Relaxed structures from a DFT study of Mn on In's site at the P core of the perfect 60° dislocation in InP (F-43m)

They can include metastable forms and reference structures, such as a clean host or a free molecule. Learned potentials proposed many of the starting structures, and made any amorphous part.

The defect in the dipole's cell (In287MnP288, charge -1, net moment 5 μB), relaxed in r2SCAN:
576
Lattice="19.6787 -20.5315 -0.9592 23.5939 20.5315 0.4259 0 0 16.707" pbc="T T T"
P 23.931 -3.849 -0.062
In 19.031 -2.981 -0.068
In 26.34 -2.991 -0.057
P 16.695 -3.883 0.03
P 21.71 -7.258 0.123
P 29.091 -7.19 0.136
In 24.114 -6.41 0.09
P 31.575 -3.568 0.092
P 21.519 -17.537 0.212
In 23.981 -16.663 0.203
P 24.14 -14.093 0.223
In 26.587 -13.26 0.227
P 26.644 -10.671 0.19
In 21.776 -9.817 0.199
In 29.078 -9.806 0.214
In 16.893 -6.415 0.206
In 31.517 -6.226 0.191
P 11.404 -0.709 0.239
In 16.81 -16.679 0.272
P 16.95 -14.126 0.339
In 19.346 -13.241 0.263
P 19.378 -10.686 0.261
In 14.62 -9.828 0.399
P 14.538 -7.307 0.411
Mn 12.088 -3.038 0.434
In 34.203 -2.892 0.41
P 12.246 -10.71 0.539
P 42.139 -0.468 0.586
In 37.472 0.437 0.618
In 9.831 -6.548 0.653
P 34.999 -0.416 0.697
P 7.424 -7.321 0.772
P 9.953 -4.075 0.815
P 38.003 2.956 0.772
In 5.369 -2.937 0.931
In 33.451 4.068 0.944
In 35.861 7.31 0.892
P 33.444 6.572 1.005
P 6.067 -0.458 1.143
In 1.322 0.461 1.107
P 31.093 3.184 1.07
In 31.027 10.699 1.111
In 8.639 0.382 1.16
P 9.223 2.908 1.192
In 28.664 7.358 1.177
P 28.627 9.88 1.21
In 11.8 3.599 1.266
P 11.777 6.254 1.251
P 26.315 6.423 1.304
In 14.188 7.206 1.316
P 14.209 9.826 1.255
P 21.487 9.81 1.342
In 16.645 10.67 1.323
In 23.885 10.691 1.308
P 23.952 13.246 1.348
P 16.726 13.255 1.327
In 26.349 14.15 1.3
P 16.852 2.948 1.436
In 26.447 3.879 1.356
P 19.114 6.385 1.379
In 21.517 7.247 1.368
In 19.174 14.091 1.368
P 19.402 16.654 1.437
P 26.55 16.696 1.396
In 21.863 17.544 1.44
P 14.915 -0.566 1.457
P 24.107 2.958 1.466
In 19.255 3.817 1.468
In 17.246 0.39 1.631
P 22.16 -0.465 1.72
P 29.321 -0.42 1.713
In 24.521 0.425 1.709
P 20.276 -3.853 2.038
In 22.655 -2.993 2
In 31.422 0.859 2.022
P 27.678 -3.804 2.068
In 15.418 -3.038 2.083
In 30.118 -2.896 2.118
P 25.374 -7.245 2.19
In 20.48 -6.403 2.204
In 27.795 -6.383 2.207
In 20.359 -16.662 2.305
P 20.525 -14.104 2.346
In 22.943 -13.235 2.312
P 22.991 -10.668 2.289
P 30.278 -10.725 2.316
In 25.413 -9.821 2.271
P 18.105 -7.277 2.293
P 32.73 -7.162 2.304
P 17.937 -17.571 2.351
In 15.806 -13.23 2.437
In 18.187 -9.821 2.353
P 13.123 -3.945 2.43
P 15.805 -10.694 2.473
In 13.355 -6.437 2.517
In 35.202 -6.391 2.453
P 35.391 -3.811 2.506
In 11.051 -9.896 2.641
In 37.91 -2.994 2.569
P 11.015 -7.398 2.711
P 38.563 -0.487 2.7
In 41.018 0.431 2.68
In 34.047 0.682 2.827
In 6.291 -6.437 2.874
In 8.804 -3.198 2.877
In 36.952 3.923 2.873
P 6.388 -3.908 3
P 34.559 3.162 3.01
P 37.014 6.447 2.965
In 32.262 7.378 3.109
P 2.448 -0.432 3.191
In 4.928 0.45 3.213
P 5.482 2.987 3.249
In 29.917 4.05 3.171
P 32.221 9.886 3.182
P 9.53 -0.745 3.292
In 7.994 3.792 3.274
P 8.106 6.381 3.28
P 29.87 6.556 3.252
In 10.572 7.182 3.326
In 13.004 10.742 3.328
In 27.449 10.727 3.31
In 13.537 0.239 3.408
P 13.133 2.833 3.381
P 15.45 6.365 3.421
In 25.114 7.28 3.396
P 17.862 9.807 3.417
P 25.07 9.829 3.39
In 20.282 10.663 3.431
P 27.484 13.263 3.376
In 22.782 14.111 3.444
P 27.647 3.01 3.45
In 15.547 3.772 3.493
In 22.891 3.837 3.542
P 22.735 6.393 3.459
In 17.871 7.228 3.458
P 20.364 13.229 3.453
P 23.011 16.667 3.521
In 25.437 17.586 3.494
P 20.513 2.962 3.575
P 18.539 -0.463 3.76
P 25.759 -0.473 3.832
In 20.907 0.417 3.773
In 28.075 0.499 3.763
P 23.931 -3.849 4.113
In 19.026 -2.985 4.1
In 26.34 -2.992 4.12
P 16.686 -3.888 4.191
P 21.71 -7.258 4.299
P 29.09 -7.191 4.313
In 24.114 -6.41 4.266
P 31.575 -3.568 4.269
P 21.518 -17.536 4.388
In 16.81 -16.679 4.448
In 23.979 -16.664 4.378
P 24.139 -14.094 4.399
In 26.586 -13.26 4.404
In 19.346 -13.242 4.44
P 19.379 -10.687 4.437
P 26.643 -10.671 4.367
In 21.777 -9.818 4.376
In 29.078 -9.806 4.391
In 16.899 -6.418 4.382
In 31.517 -6.226 4.368
P 11.421 -0.645 4.43
P 16.95 -14.126 4.515
In 14.622 -9.841 4.575
P 14.545 -7.317 4.583
In 12.083 -3.11 4.589
In 34.203 -2.893 4.587
P 12.244 -10.712 4.713
In 9.833 -6.608 4.815
P 42.138 -0.468 4.762
In 37.471 0.437 4.795
P 7.414 -7.329 4.946
P 34.998 -0.415 4.874
P 38.003 2.956 4.949
P 9.806 -4.122 4.971
In 5.369 -2.937 5.104
In 33.451 4.067 5.121
In 35.86 7.308 5.069
P 31.093 3.183 5.247
P 33.443 6.571 5.181
P 6.038 -0.449 5.318
In 8.576 0.38 5.336
In 1.322 0.462 5.282
In 31.021 10.69 5.286
P 9.214 2.898 5.369
In 11.796 3.598 5.447
P 11.774 6.251 5.428
In 28.662 7.354 5.354
P 14.208 9.824 5.431
P 28.622 9.876 5.387
In 26.446 3.878 5.533
P 26.313 6.422 5.481
In 14.187 7.204 5.493
In 21.517 7.247 5.545
P 21.487 9.81 5.518
In 16.644 10.669 5.5
In 23.885 10.691 5.485
P 23.952 13.247 5.525
P 16.726 13.255 5.504
In 19.173 14.091 5.545
In 26.349 14.151 5.476
P 14.918 -0.565 5.633
P 16.853 2.949 5.614
P 24.107 2.957 5.643
In 19.258 3.817 5.644
P 19.114 6.385 5.556
P 19.402 16.654 5.613
P 26.55 16.699 5.572
In 21.863 17.544 5.617
In 17.254 0.393 5.805
P 22.16 -0.466 5.897
P 29.321 -0.42 5.89
In 24.522 0.424 5.886
P 20.273 -3.853 6.21
P 27.678 -3.805 6.245
In 22.653 -2.994 6.174
In 31.421 0.859 6.201
In 15.492 -3.017 6.272
In 30.118 -2.896 6.295
In 25.412 -9.82 6.448
P 25.373 -7.245 6.367
In 20.483 -6.402 6.381
In 27.795 -6.383 6.384
P 17.937 -17.571 6.528
In 20.359 -16.662 6.482
P 20.524 -14.104 6.523
In 22.942 -13.235 6.488
P 22.991 -10.669 6.465
P 30.278 -10.726 6.492
In 18.188 -9.823 6.53
P 18.108 -7.279 6.469
P 32.73 -7.163 6.48
In 15.807 -13.233 6.615
In 35.202 -6.391 6.63
P 15.806 -10.697 6.652
In 13.364 -6.476 6.689
P 13.212 -3.959 6.694
P 35.391 -3.811 6.683
In 37.911 -2.994 6.747
In 11.054 -9.903 6.818
P 11.016 -7.399 6.891
P 38.563 -0.487 6.876
In 41.017 0.431 6.856
In 34.047 0.682 7.005
In 6.291 -6.44 7.052
In 8.782 -3.178 7.085
In 36.952 3.922 7.05
P 37.014 6.447 7.142
P 6.376 -3.907 7.18
P 34.559 3.162 7.187
In 29.917 4.05 7.347
In 32.262 7.378 7.286
P 2.444 -0.43 7.369
In 4.918 0.458 7.401
P 5.48 2.991 7.427
P 29.871 6.557 7.428
P 32.222 9.888 7.358
P 9.523 -0.733 7.459
In 7.993 3.792 7.453
P 8.105 6.381 7.457
In 10.571 7.181 7.505
In 13.004 10.741 7.505
In 27.448 10.727 7.487
In 13.555 0.243 7.598
P 13.136 2.833 7.56
P 27.647 3.01 7.627
P 15.45 6.365 7.598
P 22.736 6.393 7.636
In 17.872 7.229 7.635
In 25.114 7.28 7.573
P 17.862 9.807 7.594
P 25.07 9.829 7.567
In 20.282 10.663 7.608
P 20.364 13.229 7.63
P 27.484 13.263 7.553
In 22.782 14.111 7.621
In 15.549 3.774 7.672
In 22.892 3.838 7.719
P 23.01 16.667 7.698
In 25.436 17.586 7.671
P 20.514 2.964 7.752
P 18.541 -0.462 7.937
In 20.91 0.419 7.95
In 28.075 0.499 7.94
P 25.759 -0.473 8.009
P 23.93 -3.849 8.289
In 19.045 -2.981 8.282
In 26.34 -2.992 8.296
In 24.114 -6.41 8.443
P 16.707 -3.885 8.384
P 31.575 -3.568 8.446
P 26.643 -10.671 8.543
P 21.711 -7.258 8.476
P 29.09 -7.19 8.489
In 31.517 -6.226 8.545
P 21.517 -17.536 8.565
In 16.81 -16.679 8.626
In 23.978 -16.662 8.558
P 24.139 -14.092 8.577
In 26.585 -13.259 8.58
In 19.347 -13.242 8.617
P 19.379 -10.687 8.614
In 21.777 -9.818 8.553
In 29.078 -9.806 8.568
In 16.906 -6.421 8.559
P 11.418 -0.632 8.592
P 16.95 -14.126 8.694
In 14.625 -9.844 8.754
P 14.55 -7.318 8.766
In 12.062 -3.088 8.809
In 34.203 -2.893 8.764
P 12.246 -10.712 8.891
P 42.136 -0.467 8.939
In 9.832 -6.612 8.999
In 37.473 0.437 8.972
P 7.414 -7.33 9.123
P 34.999 -0.416 9.051
P 38.003 2.957 9.126
P 9.799 -4.126 9.154
In 35.861 7.307 9.246
In 5.362 -2.936 9.289
In 33.451 4.068 9.297
P 31.093 3.184 9.423
P 33.444 6.572 9.358
P 6.037 -0.449 9.496
In 8.576 0.377 9.521
In 1.318 0.462 9.461
P 9.214 2.896 9.546
In 28.662 7.355 9.531
In 31.021 10.689 9.463
In 11.797 3.597 9.629
P 11.774 6.25 9.606
P 14.208 9.824 9.608
P 28.622 9.877 9.563
In 26.447 3.878 9.71
P 19.115 6.386 9.733
P 26.314 6.422 9.657
In 14.187 7.204 9.671
In 21.518 7.248 9.722
P 21.487 9.81 9.695
In 16.644 10.669 9.677
In 23.885 10.691 9.662
P 23.953 13.247 9.701
P 16.726 13.255 9.681
In 19.173 14.091 9.722
In 26.349 14.15 9.654
P 14.919 -0.56 9.817
P 16.854 2.95 9.793
P 24.107 2.958 9.82
In 19.259 3.819 9.822
P 19.403 16.654 9.791
P 26.546 16.698 9.75
In 21.865 17.544 9.795
In 17.257 0.395 9.984
P 22.16 -0.465 10.074
P 29.321 -0.42 10.067
In 24.522 0.425 10.063
P 20.28 -3.852 10.393
P 27.678 -3.804 10.421
In 22.659 -2.992 10.353
In 31.422 0.859 10.376
P 25.374 -7.245 10.544
In 15.494 -3.013 10.456
In 30.118 -2.896 10.471
P 22.991 -10.669 10.643
In 25.412 -9.82 10.625
P 18.109 -7.278 10.648
In 20.485 -6.402 10.559
In 27.795 -6.383 10.561
P 17.937 -17.571 10.706
In 20.359 -16.662 10.66
P 20.525 -14.104 10.7
In 22.943 -13.235 10.667
P 30.278 -10.725 10.669
In 18.189 -9.823 10.707
P 32.73 -7.162 10.657
In 15.807 -13.23 10.794
P 15.806 -10.693 10.834
In 35.202 -6.391 10.807
In 13.366 -6.472 10.872
P 13.215 -3.955 10.881
P 35.391 -3.811 10.86
In 37.911 -2.994 10.923
In 11.055 -9.903 10.997
In 41.018 0.431 11.035
P 11.018 -7.399 11.07
P 38.564 -0.487 11.054
In 6.293 -6.44 11.233
In 34.047 0.683 11.181
In 36.952 3.924 11.228
In 8.783 -3.177 11.279
P 37.014 6.449 11.321
P 6.377 -3.907 11.358
P 34.559 3.163 11.364
P 2.443 -0.43 11.546
In 29.918 4.05 11.525
In 32.263 7.379 11.463
P 32.223 9.888 11.535
P 9.523 -0.733 11.641
In 4.917 0.457 11.582
P 5.481 2.99 11.604
In 7.993 3.794 11.63
P 8.105 6.382 11.632
P 29.871 6.557 11.605
P 13.136 2.832 11.739
In 10.571 7.183 11.682
In 25.114 7.28 11.75
P 25.07 9.829 11.744
In 13.004 10.742 11.682
In 27.449 10.728 11.665
P 27.485 13.263 11.73
In 13.562 0.242 11.794
P 27.647 3.011 11.804
P 15.451 6.366 11.775
P 22.736 6.394 11.813
In 17.872 7.229 11.812
P 17.862 9.808 11.771
In 20.282 10.664 11.785
P 20.364 13.23 11.807
In 22.783 14.111 11.798
P 20.515 2.965 11.93
In 15.548 3.774 11.85
In 22.893 3.838 11.896
P 23.013 16.667 11.876
In 25.44 17.585 11.855
P 18.539 -0.459 12.117
In 20.909 0.42 12.127
In 28.076 0.499 12.117
P 25.76 -0.472 12.186
P 23.931 -3.849 12.468
In 19.045 -2.978 12.462
In 26.341 -2.991 12.474
In 24.115 -6.41 12.62
P 16.709 -3.884 12.561
P 31.575 -3.568 12.622
P 21.519 -17.536 12.743
In 23.98 -16.664 12.736
P 26.643 -10.671 12.72
In 21.777 -9.817 12.73
In 29.078 -9.806 12.745
P 21.711 -7.257 12.654
P 29.09 -7.19 12.666
In 16.9 -6.419 12.736
In 31.517 -6.226 12.722
In 16.81 -16.679 12.803
P 24.14 -14.094 12.754
In 26.587 -13.26 12.758
In 19.347 -13.241 12.794
P 19.379 -10.686 12.792
P 11.42 -0.641 12.768
P 16.951 -14.126 12.871
In 14.622 -9.831 12.935
In 34.203 -2.892 12.94
P 14.543 -7.306 12.955
In 12.077 -3.097 13.024
P 12.245 -10.706 13.072
P 42.139 -0.468 13.117
In 37.472 0.437 13.149
In 9.837 -6.611 13.184
P 34.998 -0.415 13.228
P 7.417 -7.33 13.302
P 9.804 -4.128 13.336
P 38.003 2.956 13.302
In 35.861 7.313 13.425
In 5.38 -2.941 13.479
In 33.452 4.07 13.475
P 33.444 6.574 13.536
In 1.323 0.462 13.641
P 31.093 3.186 13.601
In 31.022 10.69 13.641
P 6.038 -0.45 13.672
In 8.574 0.382 13.703
P 9.216 2.901 13.72
In 28.663 7.355 13.708
P 28.623 9.877 13.74
In 11.798 3.601 13.808
P 11.774 6.253 13.782
P 26.314 6.422 13.834
In 14.187 7.205 13.848
P 14.209 9.825 13.785
In 23.886 10.691 13.839
In 26.35 14.151 13.832
In 26.447 3.878 13.887
P 19.115 6.387 13.91
In 21.518 7.248 13.899
P 21.488 9.811 13.872
In 16.645 10.669 13.854
P 23.954 13.248 13.878
P 16.726 13.255 13.857
In 19.173 14.091 13.898
P 26.556 16.698 13.931
P 14.913 -0.558 14.001
P 16.854 2.951 13.969
P 24.107 2.958 13.997
In 19.257 3.819 13.999
P 19.402 16.654 13.967
In 21.863 17.544 13.971
P 29.321 -0.419 14.244
In 17.248 0.394 14.164
In 24.522 0.425 14.239
P 22.16 -0.465 14.251
In 22.656 -2.992 14.531
P 20.277 -3.851 14.573
P 27.678 -3.804 14.598
In 15.46 -3.03 14.622
In 30.118 -2.895 14.648
In 31.422 0.861 14.555
P 25.374 -7.245 14.721
In 20.481 -6.401 14.735
In 27.795 -6.383 14.738
In 20.359 -16.662 14.837
In 22.943 -13.235 14.843
P 22.992 -10.668 14.819
P 30.278 -10.724 14.846
In 25.413 -9.82 14.802
P 18.106 -7.276 14.826
P 32.73 -7.162 14.834
P 17.937 -17.571 14.882
P 20.525 -14.103 14.877
In 18.187 -9.82 14.884
In 15.807 -13.229 14.969
P 15.806 -10.693 15.008
In 35.203 -6.39 14.983
P 35.391 -3.811 15.036
In 13.354 -6.409 15.052
P 13.184 -3.902 15.134
In 37.911 -2.994 15.1
In 11.056 -9.885 15.178
P 38.563 -0.487 15.23
In 41.018 0.431 15.211
P 11.021 -7.384 15.26
In 6.292 -6.44 15.411
In 34.047 0.683 15.358
In 36.952 3.923 15.404
P 6.404 -3.914 15.543
In 8.824 -3.191 15.49
P 34.559 3.163 15.54
P 37.015 6.448 15.496
In 32.264 7.383 15.64
P 2.451 -0.432 15.724
In 29.918 4.052 15.702
P 32.226 9.892 15.713
P 9.527 -0.738 15.799
In 4.932 0.45 15.768
P 5.484 2.988 15.782
In 7.996 3.792 15.805
P 8.107 6.381 15.81
P 29.873 6.559 15.782
In 27.449 10.726 15.842
P 13.133 2.823 15.911
In 10.572 7.183 15.859
In 25.114 7.28 15.927
P 17.862 9.808 15.948
P 25.07 9.828 15.921
In 13.005 10.743 15.859
P 27.485 13.261 15.907
In 13.507 0.21 15.967
P 27.648 3.012 15.981
In 15.54 3.769 16.024
P 15.451 6.364 15.952
P 22.736 6.393 15.99
In 17.871 7.229 15.989
In 20.282 10.663 15.961
P 20.364 13.23 15.984
In 22.783 14.111 15.974
In 25.438 17.586 16.028
P 20.514 2.964 16.106
In 22.892 3.838 16.073
P 23.012 16.667 16.051
P 18.538 -0.461 16.293
In 20.907 0.418 16.304
In 28.075 0.5 16.294
P 25.759 -0.472 16.363
